First-principles data

Within r2SCAN, an In atom (bonded to 6 O; 3.92 Å from the defect) at an O vacancy holding two H (charge +2; as one H on metal and a hydroxyl; the missing O was bonded to 1 In and 2 Ga; nearest metals Ga at 1.9 Å, Ga at 2.1 Å, In at 2.3 Å, Zn at 2.9 Å and Zn at 3.1 Å) in InGaZnO<sub>4</sub> in the amorphous phase (remark: such values missed their lab check, which had only other elements; a learned potential made the glass; includes a lasting rearrangement of the glass; the sign means little, as η is near 1) is found to have a ¹¹⁵In NMR quadrupolar coupling parameter C_Q of -120 MHz and an asymmetry parameter η of the electric field gradient tensor of 0.99.